First-principles data

Compound	Symmetry	System	Theory	Result
Cu	Fm-3m	cleavage through a sheet of Se on Cu sites in the (111) plane, 4.52 Se per nm² or 1 per 4 primitive cells of the plane, neutral cell, cut between atomic planes 2.06 Å apart	r²SCAN	ideal work of separation (rigid, fully separated) 1.993 J m-2
cubic aluminum	Fm-3m, no. 225	brittle cleavage along a (111) sheet of Ti solutes occupying Al lattice sites, 3.63 Ti per nm² or 1 per 4 primitive cells of the plane, neutral cell, cut between atomic planes 2.30 Å apart	r²SCAN	decohesion energy without relaxation at a separation of 0.25 Å beyond the equilibrium interplanar spacing 0.160 J m-2; decohesion energy without relaxation at a separation of 0.45 Å beyond the equilibrium interplanar spacing 0.432 J m-2; decohesion energy without relaxation at a separation of 0.52 Å beyond the equilibrium interplanar spacing 0.538 J m-2; decohesion energy without relaxation at a separation of 0.65 Å beyond the equilibrium interplanar spacing 0.732 J m-2; decohesion energy without relaxation at a separation of 0.9 Å beyond the equilibrium interplanar spacing 1.068 J m-2; decohesion energy without relaxation at a separation of 1.4 Å beyond the equilibrium interplanar spacing 1.551 J m-2
cubic ruthenium	Fm-3m, no. 225	brittle cleavage parallel to the (111) crystallographic plane, cut between atomic planes 2.19 Å apart	r²SCAN	decohesion energy without relaxation at a separation of 0.15 Å beyond the equilibrium interplanar spacing 0.191 J m-2; decohesion energy without relaxation at a separation of 0.3 Å beyond the equilibrium interplanar spacing 0.623 J m-2; decohesion energy without relaxation at a separation of 0.45 Å beyond the equilibrium interplanar spacing 1.174 J m-2; decohesion energy without relaxation at a separation of 0.51 Å beyond the equilibrium interplanar spacing 1.403 J m-2; decohesion energy without relaxation at a separation of 0.6 Å beyond the equilibrium interplanar spacing 1.748 J m-2; decohesion energy without relaxation at a separation of 0.8 Å beyond the equilibrium interplanar spacing 2.474 J m-2